First-principles data

Crystal, Space group, System, Theory, Result
Ga4Al2P5Sb, Pm, -, GGA-PBEsol, hole mass (harmonic mean over directions) 0.263 m_e; shear modulus (Hill average) 45.17 GPa; Young's modulus (Hill average) 113.3 GPa
NaLiTaNbO6, R3, -, PW91, hole mass (harmonic mean over directions) 2.909 m_e
monoclinic ordered Ta0.5Nb0.5As, #6, -, PET-OMAD-S (machine-learned potential), bulk modulus 152 GPa
monoclinic Al3B5N8, #8, -1% uniaxial strain along [100], r²SCAN, lattice constant a 9.578 Å; lattice constant b 5.526 Å; lattice constant c 4.825 Å; density 3.422 g/cm³; mean distance to the nearest neighbour 1.636 Å; shortest distance from B to its first shell of neighbours 1.574 Å